an optimally tuned hybrid (PBE-based) run on CdBeS2 (I-42d) finished: tuned share of exact exchange at short range = 31.2 %, spread of the Wannier function that it's tuned on = 2.57 Å²
an optimally tuned hybrid (PBE-based) run on MgMoN2 (P6_3/mmc) finished: tuned share of exact exchange at short range = 7.7 %, spread of the Wannier function that it's tuned on = 3.36 Å²
an optimally tuned hybrid (PBE-based) run on Sr2Sc2O5 (C2/m) finished: tuned share of exact exchange at short range = 26.5 %, spread of the Wannier function that it's tuned on = 1.28 Å²
an optimally tuned hybrid (PBE-based) run on Hg2Zn2TeSe3 (C2) finished: tuned share of exact exchange at short range = 29.5 %, spread of the Wannier function that it's tuned on = 3.87 Å²
an optimally tuned hybrid (PBE-based) run on MgGa2SnN4 (Pc) finished: tuned share of exact exchange at short range = 21.5 %, spread of the Wannier function that it's tuned on = 1.58 Å²
an optimally tuned hybrid (PBE-based) run on MgAl10O16 (R3m) finished: tuned share of exact exchange at short range = 36.9 %, spread of the Wannier function that it's tuned on = 0.82 Å²
an optimally tuned hybrid (PBE-based) run on K2GeSe3 (P-1) finished: tuned share of exact exchange at short range = 37.8 %, spread of the Wannier function that it's tuned on = 2.28 Å²